Computed values

Within r²SCAN+rVV10, C12H4N2S2 in P-1 is found to have a G-modulus of 5.4 GPa, an E of 14.2 GPa, a Poisson's coefficient ν of 0.32, a density ρ of 1.67 g/cm3, a bulk modulus (K) of 12.2 GPa and a universal anisotropy index A^U of 5.9.
Within r²SCAN+U, SrMn(SeO3)2 in P21/c is found to have a G-modulus of 18.9 GPa, an E of 48.1 GPa, a Poisson's coefficient ν of 0.27, a density ρ of 4.14 g/cm3, a bulk modulus (K) of 34.6 GPa and a universal anisotropy index A^U of 0.64.
Within r2SCAN meta-GGA, Co2RuZnN in P4/mmm is found to have a G-modulus of 110 GPa, an E of 284 GPa, a Poisson's coefficient ν of 0.29, a density ρ of 8.93 g/cm3, a bulk modulus (K) of 224 GPa and a universal anisotropy index A^U of 0.21.
Ba2Pt6ZnGe in C2/m was studied in r2SCAN meta-GGA, where its G-modulus equals 35.1 GPa, its E equals 94.1 GPa, its Poisson's coefficient ν equals 0.34, its density ρ equals 12 g/cm3, its bulk modulus (K) equals 97.3 GPa and its universal anisotropy index A^U equals 0.37.
A-site-ordered perovskite CeCu3Cr4O12 was studied in r²SCAN+U, where its G-modulus equals 116 GPa, its E equals 297 GPa, its Poisson's coefficient ν equals 0.28, its density ρ equals 6.23 g/cm3, its bulk modulus (K) equals 228 GPa and its universal anisotropy index A^U equals 0.03.
Within r²SCAN+rVV10, La4PTeS2 in P2/m is found to have a G-modulus of 41.2 GPa, an E of 105 GPa, a Poisson's coefficient ν of 0.27, a density ρ of 5.79 g/cm3, a bulk modulus (K) of 75.9 GPa and a universal anisotropy index A^U of 1.8.
SrH4P2O6 in P-1 was studied in r²SCAN+rVV10, where its G-modulus equals 18.4 GPa, its E equals 46.6 GPa, its Poisson's coefficient ν equals 0.27, its density ρ equals 2.83 g/cm3, its bulk modulus (K) equals 28.3 GPa and its universal anisotropy index A^U equals 3.0.
Mn2PdTe4 in C2/m was studied in r2SCAN meta-GGA, where its G-modulus equals 18.9 GPa, its E equals 51.0 GPa, its Poisson's coefficient ν equals 0.35, its density ρ equals 7.01 g/cm3, its bulk modulus (K) equals 55.0 GPa and its universal anisotropy index A^U equals 0.58.
Ba3Nb2O7 in I4/mmm was studied in r2SCAN meta-GGA, where its G-modulus equals 69.6 GPa, its E equals 179 GPa, its Poisson's coefficient ν equals 0.29, its density ρ equals 6.50 g/cm3, its bulk modulus (K) equals 141 GPa and its universal anisotropy index A^U equals 0.36.
Within r2SCAN meta-GGA, SrCa2PdO5 in Immm is found to have a G-modulus of 64.8 GPa, an E of 166 GPa, a Poisson's coefficient ν of 0.28, a density ρ of 4.87 g/cm3, a bulk modulus (K) of 128 GPa and a universal anisotropy index A^U of 2.3.
Within r²SCAN+U, VMoF6 in R-3 is found to have a G-modulus of 28.3 GPa, an E of 65.0 GPa, a Poisson's coefficient ν of 0.15, a density ρ of 4.10 g/cm3, a bulk modulus (K) of 26.8 GPa and a universal anisotropy index A^U of 5.0.
Within r2SCAN meta-GGA, K2Dy4Cu4Se9 in C2/m is found to have a G-modulus of 30.3 GPa, an E of 75.9 GPa, a Poisson's coefficient ν of 0.25, a density ρ of 6.22 g/cm3, a bulk modulus (K) of 50.7 GPa and a universal anisotropy index A^U of 0.24.
Within r2SCAN meta-GGA, Nowotny–Juza LiZnAs is found to have a G-modulus of 46.9 GPa, an E of 112 GPa, a Poisson's coefficient ν of 0.19, a density ρ of 4.75 g/cm3, a bulk modulus (K) of 61.1 GPa and a universal anisotropy index A^U of 0.07. In the lab, it shows a density of 4.58 g/cm³ (zincblende).
Within r2SCAN meta-GGA, NaGeNbO5 in P21/c is found to have a G-modulus of 44.9 GPa, an E of 114 GPa, a Poisson's coefficient ν of 0.27, a density ρ of 4.33 g/cm3, a bulk modulus (K) of 73.4 GPa and a universal anisotropy index A^U of 0.94.
Co2Ni in P-3m1 was studied in r2SCAN meta-GGA, where its G-modulus equals 107 GPa, its E equals 276 GPa, its Poisson's coefficient ν equals 0.30, its density ρ equals 9.20 g/cm3, its bulk modulus (K) equals 225 GPa and its universal anisotropy index A^U equals 1.1.
Within r²SCAN+U, O3-type NaCrO2 is found to have a G-modulus of 91.7 GPa, an E of 225 GPa, a Poisson's coefficient ν of 0.23, a density ρ of 4.37 g/cm3, a bulk modulus (K) of 135 GPa and a universal anisotropy index A^U of 0.40.
Within r2SCAN meta-GGA, argyrodite Li6O(PO4)Cl is found to have a G-modulus of 29.2 GPa, an E of 76.2 GPa, a Poisson's coefficient ν of 0.31, a density ρ of 2.26 g/cm3, a bulk modulus (K) of 65.6 GPa and a universal anisotropy index A^U of 0.03.
Within r2SCAN meta-GGA, Ca2MnPd3Ge4 in P-4m2 is found to have a G-modulus of 28.5 GPa, an E of 77.4 GPa, a Poisson's coefficient ν of 0.36, a density ρ of 6.56 g/cm3, a bulk modulus (K) of 89.6 GPa and a universal anisotropy index A^U of 0.43.
Ti6PdBi in Pm-3 was studied in r2SCAN meta-GGA, where its G-modulus equals 64.0 GPa, its E equals 162 GPa, its Poisson's coefficient ν equals 0.27, its density ρ equals 7.25 g/cm3, its bulk modulus (K) equals 118 GPa and its universal anisotropy index A^U equals 0.12.
La4Ir3Pd in Pmm2 was studied in r2SCAN meta-GGA, where its G-modulus equals 22.0 GPa, its E equals 61.1 GPa, its Poisson's coefficient ν equals 0.39, its density ρ equals 10.6 g/cm3, its bulk modulus (K) equals 89.9 GPa and its universal anisotropy index A^U equals 0.86.
Within r2SCAN meta-GGA, Sc5ZrAs6 in C2/m is found to have a G-modulus of 65.8 GPa, an E of 161 GPa, a Poisson's coefficient ν of 0.23, a density ρ of 5.19 g/cm3, a bulk modulus (K) of 97.7 GPa and a universal anisotropy index A^U of 0.41.
BaAgInF6 in P312 was studied in r2SCAN meta-GGA, where its G-modulus equals 11.4 GPa, its E equals 31.8 GPa, its Poisson's coefficient ν equals 0.39, its density ρ equals 4.73 g/cm3, its bulk modulus (K) equals 47.5 GPa and its universal anisotropy index A^U equals 2.6.
Within r2SCAN meta-GGA, ScNiRhIr in Pmmm is found to have a G-modulus of 96.1 GPa, an E of 250 GPa, a Poisson's coefficient ν of 0.30, a density ρ of 11.7 g/cm3, a bulk modulus (K) of 209 GPa and a universal anisotropy index A^U of 0.82.
LiSrB9O15 in R3c was studied in r2SCAN meta-GGA, where its G-modulus equals 21.3 GPa, its E equals 54.7 GPa, its Poisson's coefficient ν equals 0.29, its density ρ equals 2.50 g/cm3, its bulk modulus (K) equals 41.4 GPa and its universal anisotropy index A^U equals 2.1.